Computed values

- model native oxide of W: a-WO3, 4.1 OH nm⁻², bis(ethylcyclopentadienyl)ruthenium adsorbed on a full inhibitor layer of butylphosphonic acid (bound by BuPO3H2 + OH* → PC4H10O3* + H2O; 1.4 per nm²), supercell area 1.46 nm², p_gas = 10 Pa: transition-state theory on HSE06-D3(BJ)//r2SCAN+rVV10 (remark: not checked against measurements; its electronic state is in doubt; one patch of a glass that a learned potential made; with estimated vibrations) common logarithm of the fraction of sites occupied by the intact molecule at equilibrium at 250 °C, disregarding reactions -4.1
- bare Cu(111), tetrakis(dimethylamido)hafnium adsorbed on a full inhibitor layer of benzenethiol (bound by PhSH → C6H5S* + ½ H2; 5.4 per nm²), 1.48 nm² cell, gas at 10 Pa: transition-state theory on r2SCAN+rVV10 (remark: not checked against measurements; with estimated vibrations) common logarithm of the fraction of sites occupied by the intact molecule at equilibrium at 250 °C, disregarding reactions -9.8
- a-Al2O3 with 7.2 F/nm², tricarbonyl(trimethylenemethane)ruthenium adsorbed, supercell area 1.11 nm², p_gas = 10 Pa: transition-state theory on HSE06-D3(BJ)//r2SCAN+rVV10 (remark: not checked against measurements; one patch of a glass that a learned potential made; the slab has a lower form) common logarithm of the fraction of sites occupied by the intact molecule at equilibrium at 250 °C, disregarding reactions -3.9
- a-SiO2 (4.1 OH/nm²), Mo(CO)6 adsorbed on a full inhibitor layer of HCOOH (bound by HCOOH + OH* → CHO2* + H2O; 4.1 per nm²), supercell area 1.45 nm², p_gas = 10 Pa: transition-state theory on rev-vdW-DF2//r2SCAN+rVV10 (remark: not checked against measurements; one patch of a glass that a learned potential made; the slab has a lower form; with estimated vibrations) common logarithm of the fraction of sites occupied by the intact molecule at equilibrium at 250 °C, disregarding reactions -9.2
- a-TiO2 (4.1 OH/nm²), HfCl4 adsorbed on a full inhibitor layer of pyridine (bound by pyridine + H* → C5H6N*; 1.4 per nm²), supercell area 1.46 nm², p_gas = 10 Pa: transition-state theory on ωB97M-V//r2SCAN+rVV10 (remark: not checked against measurements; one patch of a glass that a learned potential made; the reference layer relaxed to a lower form; with estimated vibrations) common logarithm of the fraction of sites occupied by the intact molecule at equilibrium at 250 °C, disregarding reactions 0.0
- clean molybdenum (110) surface, MoCl5 adsorbed on a full inhibitor layer of trichloro(propyl)silane (bound by Si(nPr)Cl3 → SiC3H7* + 3 Cl*; 2.0 per nm²), less one molecule per cell,, supercell area 1.54 nm², p_gas = 10 Pa: transition-state theory on optB88-vdW//r2SCAN+rVV10 (remark: not checked against measurements; the inhibitors move aside, over an unknown barrier; the reference layer relaxed to a lower form; with estimated vibrations) common logarithm of the fraction of sites occupied by the intact molecule at equilibrium at 400 °C, disregarding reactions 0.0
- a-Si3N4 surface bearing 4.3 NH2 groups and 4.3 NH groups per nm², MoCl5 adsorbed on a full inhibitor layer of 1,2-ethanedithiol (bound by ethanedithiol + NH2* → C2H5S2* + NH3; 3.4 per nm²), less one molecule per cell,, supercell area 1.16 nm², p_gas = 10 Pa: transition-state theory on rev-vdW-DF2//r2SCAN+rVV10 (remark: not checked against measurements; one patch of a glass that a learned potential made; the reference layer relaxed to a lower form; the slab has a lower form; with estimated vibrations) common logarithm of the fraction of sites occupied by the intact molecule at equilibrium at 400 °C, disregarding reactions -4.9
- amorphous MoO3 with 4.1 OH per nm² (a model of molybdenum's native oxide), tetrakis(dimethylamido)hafnium adsorbed, 1.46 nm² cell, gas at 10 Pa: transition-state theory on r2SCAN+rVV10 (remark: not checked against measurements; an electron probably moves on adsorption; one patch of a glass that a learned potential made) common logarithm of the fraction of sites occupied by the intact molecule at equilibrium at 250 °C, disregarding reactions 0.0